Computed values

D024 ZrPd$_{3}$ (#194) by r2SCAN => one-dimensional r.m.s. amplitude of vibration of zirconium atoms at 0 K 0.036 Å, one-dimensional r.m.s. amplitude of vibration of palladium atoms at 0 K 0.035 Å
Sr2Bi2O5 (P21/m) by r2SCAN => one-dimensional r.m.s. amplitude of vibration of strontium atoms at 0 K 0.041 Å, one-dimensional r.m.s. amplitude of vibration of bismuth atoms at 0 K 0.033 Å, one-dimensional r.m.s. amplitude of vibration of oxygen atoms at 0 K 0.064 Å
Nd$_{3}$Sb$_{5}$O$_{12}$ (#217) by r2SCAN => one-dimensional r.m.s. amplitude of vibration of neodymium atoms at 0 K 0.034 Å, one-dimensional r.m.s. amplitude of vibration of antimony atoms at 0 K 0.035 Å, one-dimensional r.m.s. amplitude of vibration of oxygen atoms at 0 K 0.060 Å
SnCl2·2H2O (P21/c) by r2SCAN+rVV10 => one-dimensional r.m.s. amplitude of vibration of tin atoms at 0 K 0.049 Å, one-dimensional r.m.s. amplitude of vibration of oxygen atoms at 0 K 0.074 Å, one-dimensional r.m.s. amplitude of vibration of hydrogen atoms at 0 K 0.142 Å, one-dimensional r.m.s. amplitude of vibration of chlorine atoms at 0 K 0.066 Å